EV93 gives the Cd₃O₂Cl₂(001) surface (space group P2₁/c, no. 14) (6.0 Å thick) a VBM depth below vacuum of 6.04 eV. HISS gives the Ni₂PtF₈(001) surface (space group C2/m, no. 12) (8.3 Å thick) (remark: not the ground state) a VBM depth below vacuum of 9.97 eV. DFT (PBEsol) gives the K₄InBr₅(001) surface (space group I4/m, no. 87) (9.8 Å thick) a VBM depth below vacuum of 4.88 eV. DFT (PBEsol) predicts that the (010) surface of imiterite (Ag2HgS2) (space group P21/c) (3.9 Å film) has a VBM depth below vacuum of 5.37 eV.